Computed values

Q: What does RPBE on r²SCAN geometries give for W on Ta's site in amorphous Ru37Ta37N26 (mean over sites) (remark: not checked against measurements; a learned potential made the glass; some hops differ from the host atom's; only 2 sites gave a value; sites were chosen for an easy hop of the host's atom)?
A: The vacancy binding energy, E_b, with a neighbouring Ta vacancy (positive if attractive) is 0.08 eV and the activation energy of the vacancy hop relative to that of Ta itself (difference in barriers minus vacancy binding) is 0.09 eV.

Q: What does RPBE on r²SCAN geometries give for amorphous Ta2N with one Ta atom replaced by Li (arithmetic mean over sites) (remark: not checked against measurements; a learned potential made the glass; sites were chosen for an easy hop of the host's atom)?
A: The vacancy binding energy, E_b, with a neighbouring Ta vacancy (positive if attractive) is 0.30 eV.